Simulation summary

Compound & Symmetry & Functional & Result \\
\hline
RuPt$_{5}$ & C2/m & BEEF-vdW & DOS within ~0.2 eV of E$_{F}$ 1.572 states/eV per atom \\
Ta$_{3}$NbW$_{2}$Ag$_{2}$ & Pmm2 & GGA-PBEsol & DOS within ~0.2 eV of E$_{F}$ 0.861 states/eV per atom; G$_{VRH}$ 64.40 GPa; Hill-averaged Young's modulus 174.6 GPa; isotropic Poisson ratio (VRH) 0.356; v$_{L}$ (polycrystal) 4.393 km/s; isotropic aggregate V$_{S}$ 2.078 km/s \\